DFT results

| Formula | Symmetry | Case | experiment | Method | Remark | Result |
|---|---|---|---|---|---|---|
| ordered Ge1.5Si1.5N4 | Imm2 | neutral Si monovacancy (6-fold site), supercell size: 28 atoms | - | DFT-PBEsol | - | calculated largest gap near E_F 1.646 eV; calculated energy of the lowest unoccupied state relative to the highest occupied state 1.646 eV |
| MgZrTiO5 | Amm2 | - | - | PBE0 | - | calculated largest gap near E_F 5.430 eV; calculated energy of the lowest unoccupied state relative to the highest occupied state 5.430 eV |
| ordered GeAs0.5P0.5 | - | Si substitutional on As (site 3 of 3) in a sheet, doped with 11.1% silicon | - | DFT (LDA) | - | calculated largest gap near E_F 0.927 eV; calculated energy of the lowest unoccupied state relative to the highest occupied state 0.154 eV |
| sodium lanthanum oxide | I41/amd | - | - | DFT-PBEsol | - | calculated largest gap near E_F 3.015 eV; calculated energy of the lowest unoccupied state relative to the highest occupied state 3.015 eV |
| monoclinic cesium bisulfate | - | - | - | DFT-r2SCAN | - | calculated largest gap near E_F 6.399 eV; calculated energy of the lowest unoccupied state relative to the highest occupied state 6.399 eV |
| InGa2AlO6 | R3 | - | - | HSE06@PBE | - | calculated largest gap near E_F 4.322 eV; calculated energy of the lowest unoccupied state relative to the highest occupied state 4.322 eV |
| ordered Sn0.2Si0.8C | R3m | - | - | vdW-DF2 | - | calculated largest gap near E_F 1.330 eV; calculated energy of the lowest unoccupied state relative to the highest occupied state 1.330 eV |
| Li4Nb3Mn3Te2O16 | Cm | neutral Li vacancy (site 2 of 4), 28-atom cell | - | DFT-r2SCAN | not the ground state | calculated largest gap near E_F 0.621 eV; calculated energy of the lowest unoccupied state relative to the highest occupied state 0.621 eV |
| wurtzite boron nitride | - | P substitutional on N, 1-in-18 replacement | undoped BN (adamantine): band gap 6.5 eV (300 K) | GFN1-xTB (tight binding) | - | calculated largest gap near E_F 7.613 eV; calculated energy of the lowest unoccupied state relative to the highest occupied state 7.613 eV |
| GeSi2N4 | Pm | S substitutional on N (site 6 of 8), 1-in-16 replacement | - | DFT-PBE | - | calculated largest gap near E_F 1.342 eV; calculated energy of the lowest unoccupied state relative to the highest occupied state 0.126 eV |
| beta-silicon nitride | - | neutral Si monovacancy, supercell size: 28 atoms | undoped Si3N4 (amorphous): band gap 5.0 eV (stoichiometric) | HSEsol | - | calculated largest gap near E_F 3.067 eV; net magnetic moment of the simulation cell (spin only) 4 μB; highest spin moment of any atom 0.755 μB |
| TiSi3O8 | P2/m | - | - | HSE03 | - | calculated largest gap near E_F 2.564 eV; calculated energy of the lowest unoccupied state relative to the highest occupied state 2.564 eV |
| ordered Ga0.125Al0.875As | P-4m2 | Si substitutional on Al (site 3 of 3), 1-in-14 replacement | - | DFT-r2SCAN | - | calculated largest gap near E_F 1.692 eV; calculated energy of the lowest unoccupied state relative to the highest occupied state 0.000 eV |
| ordered AlP0.8As0.2 | Cm | neutral antisite P on the Al sublattice (next to 2 As and 2 P), supercell size: 30 atoms | - | PBE+D3 | - | calculated largest gap near E_F 0.962 eV; calculated energy of the lowest unoccupied state relative to the highest occupied state 0.072 eV |
| lithium orthogermanate | Cmcm | vanadium substitutional on Ge, 1-in-4 replacement | - | PBE+U | doubtful | calculated largest gap near E_F 2.131 eV |
| cotunnite-type calcium hydride | Pnma | neutral F interstitial defect, supercell size: 24 atoms | - | rSCAN | - | calculated largest gap near E_F 1.920 eV; calculated energy of the lowest unoccupied state relative to the highest occupied state 0.524 eV |